delafossite silver indium oxide [R-3m, no. 166] ((11-20) biaxial strain, ε<sub>∥</sub> = -3%, ε<sub>⊥</sub> = 0) was studied in HSE06 (remark: doubtful), where its hole mass (harmonic mean over directions) equals 0.740 m_e.
Within SCAN, CaGeSe2O8 [R-3m] (on the lattice of CaGeS2O8) is found to have a hole mass (harmonic mean over directions) of 1.681 m_e.
Within optPBE-vdW, rhombohedral perovskite potassium niobium oxide (remark: doubtful) is found to have a hole mass (harmonic mean over directions) of 1.772 m_e.
strontium lead tin oxide (SrPbSn<sub>2</sub>O<sub>6</sub>) [I-42m, no. 121] (+3% biaxial strain parallel to (100)) was studied in PBEsol, where its hole mass (harmonic mean over directions) equals 1.150 m_e, its median energy of the optical transitions equals 6.228 eV and its mean in-plane stress, positive in tension equals 7.275 GPa.
Within r2SCAN, K<sub>2</sub>H<sub>4</sub>SnS<sub>2</sub>O<sub>10</sub> [P-1, no. 2] is found to have a hole mass (harmonic mean over directions) of 1.482 m_e.
Within r2SCAN, Mg<sub>3</sub>ZnIn<sub>2</sub>P<sub>2</sub>N<sub>8</sub> [P1, no. 1] (lattice parameters set to Mg<sub>3</sub>ZnGa<sub>2</sub>P<sub>2</sub>N<sub>8</sub> values) is found to have a hole mass (harmonic mean over directions) of 1.246 m_e.
C<sub>4</sub>H<sub>12</sub>F<sub>4</sub>O<sub>2</sub>Se<sub>2</sub>Sn<sub>2</sub> [P-1, no. 2] was studied in r2SCAN+D3(BJ)-ATM, where its hole mass (harmonic mean over directions) equals 2.338 m_e.
Ir<sub>4</sub>Sb<sub>4</sub>SeS<sub>3</sub> [R3, no. 146] was studied in r2SCAN, where its hole mass (harmonic mean over directions) equals 0.475 m_e.